the aqueous etch step in which HF2⁻ breaks the Si-N bond of SiF2-NH in silicon nitride modeled as the ring cluster SiF2NH(SiH2NH)2 (3 added explicit waters, c(etchant) = 1 mol/L, along the associative path) was studied in ωB97M-V/SMD//B3LYP-D4 (remark: this method missed its lab check), where its electronic energy of the product complex relative to the separated reactants equals -167.6 kJ/mol.
the aqueous cleavage of the Si-N bond of Si(OH)3-N(SiH3)2 (a cluster model of silicon nitride) by HF2⁻ (3 further explicit waters, etchant at 1 mol/L, associative path) was studied in ωB97M-V/SMD//B3LYP-D4 (remark: this method missed its lab check), where its electronic energy of the product complex relative to the separated reactants equals -97.9 kJ/mol.
Within ωB97M-V/SMD//B3LYP-D4, cleavage of the Si–O bond by the oxygen atom of NH2OH in a Si(OH)2F-OSiH3 cluster representing SiO2 in water (3 added explicit waters, c(etchant) = 1 mol/L, along the associative path) (remark: this method missed its lab check) is found to have an electronic energy of the product complex relative to the separated reactants of -54.1 kJ/mol.
Within ωB97M-V/SMD//B3LYP-D4, the attack of H3PO4(aq) that breaks the Si–N bond of Si(NHSiH3)2(NH2)-NHSiH3 (a cluster representing silicon nitride) (3 added explicit waters, c(etchant) = 1 mol/L, along the associative path) (remark: this method missed its lab check) is found to have an electronic energy of the product complex relative to the separated reactants of -138.4 kJ/mol.
the aqueous cleavage of the Si-O bond of Si(OSiH3)F2-OSiH3 (a cluster model of SiO2) by water (helped by H2SO4) (3 further explicit waters, etchant at 1 mol/L, its parts already together, associative path) was studied in ωB97M-V/SMD//B3LYP-D4 (remark: this method missed its lab check), where its electronic energy of the product complex relative to the separated reactants equals -19.1 kJ/mol.
HF-induced splitting of Ge(OH)2F-OGe(OH)3 (GeO2 model cluster) at its Ge–O bond under aqueous conditions (3 added explicit waters, c(etchant) = 1 mol/L, along the associative path) was studied in ωB97M-V/SMD//B3LYP-D4 (remark: this method missed its lab check), where its electronic energy of the product complex relative to the separated reactants equals -75.1 kJ/mol.
the bond-cleaving attack of HF, accompanied by AcOH, on the Si–N bond of the Si3N4 cluster model Si(NH2)2F-NHSiH3 in water (associative route in 1 M pre-associated etchant with 3 extra explicit solvent waters) was studied in ωB97M-V/SMD//B3LYP-D4 (remark: this method missed its lab check), where its electronic energy of the product complex relative to the separated reactants equals -175.4 kJ/mol.
Within ωB97M-V/SMD//B3LYP-D4, Ge–Si oxidation by H2O2(aq) in SiGe modeled as the Ge(SiH3)2(OH)-SiH3 cluster (3 extra explicit H2O, [etchant] = 1 M, multistep oxidation pathway) (remark: this method missed its lab check) is found to have an electronic energy of the product complex relative to the separated reactants of -487.4 kJ/mol.
the aqueous cleavage of the Si-O bond of Si(OH)3-OAs(OH)2 (a cluster model of arsenic-doped oxide) by water (helped by H3PO4) (3 added explicit waters, c(etchant) = 1 mol/L, along the associative path) was studied in ωB97M-V/SMD//B3LYP-D4 (remark: this method missed its lab check), where its electronic energy of the product complex relative to the separated reactants equals -49.5 kJ/mol.
Within ωB97M-V/SMD//B3LYP-D4, H2SO4-induced splitting of In(OH)2(H2O)-AsH2 (InAs model cluster) at its In–As bond under aqueous conditions (explicit solvation by 3 extra waters, 1 molar etchant in preassociated form, bond from metal to entering group formed first) (remark: this method missed its lab check; includes the metal's uptake of water; the metal may hold too few waters) is found to have an electronic energy of the product complex relative to the separated reactants of -98.3 kJ/mol.
the aqueous cleavage of the V-O bond of VO(OH)2-OVO(OH)2 (a cluster model of V2O5) by H3PO4 (3 further explicit waters, etchant at 1 mol/L, a path on which the metal first binds the new group) was studied in ωB97M-V/SMD//B3LYP-D4 (remark: this method missed its lab check; includes the metal's uptake of water; the metal may hold too few waters; forms with a further bridge, which can be much lower, were left out), where its electronic energy of the product complex relative to the separated reactants equals -44.8 kJ/mol.
Within ωB97M-V/SMD//B3LYP-D4, HF-induced splitting of Si(OH)3-OSiH3 (SiO2 model cluster) at its Si–O bond under aqueous conditions (4 added explicit waters, c(etchant) = 1 mol/L, along the associative path) (remark: this method missed its lab check) is found to have an electronic energy of the product complex relative to the separated reactants of -59.7 kJ/mol.
HF-induced splitting of Ge(SiH3)(OH)2-SiH3 (SiGe model cluster) at its Ge–Si bond under aqueous conditions (3 added explicit waters, c(etchant) = 1 mol/L, along the associative path) was studied in ωB97M-V/SMD//B3LYP-D4 (remark: this method missed its lab check), where its electronic energy of the product complex relative to the separated reactants equals -69.7 kJ/mol.
Within ωB97M-V/SMD//B3LYP-D4, Si-O bond breaking by NH2O⁻(aq) in SiO2 modeled as a Si(OH)F2-OSiH3 cluster (3 added explicit waters, c(etchant) = 1 mol/L, along the associative path) (remark: this method missed its lab check) is found to have an electronic energy of the product complex relative to the separated reactants of -111.8 kJ/mol.
Within ωB97M-V/SMD//B3LYP-D4, Si-Si bond scission by OH⁻(aq) across the SiF-Si dimer of the H-passivated Si9 cage cut from Si(100) to model silicon (3 added explicit waters, c(etchant) = 1 mol/L, along the associative path) (remark: this method missed its lab check) is found to have an electronic energy of the product complex relative to the separated reactants of -173.7 kJ/mol.
cleavage of the In–O bond by the oxygen atom of NH2OH in an In(OH)2(H2O)-OIn(OH)2(H2O) cluster representing In2O3 in water (with 3 extra explicit water molecules and 1 M etchant, route where the new group first attaches to the metal) was studied in ωB97M-V/SMD//B3LYP-D4 (remark: this method missed its lab check; includes the metal's uptake of water; the metal may hold too few waters; forms with a further bridge, which can be much lower, were left out), where its electronic energy of the product complex relative to the separated reactants equals -90.3 kJ/mol.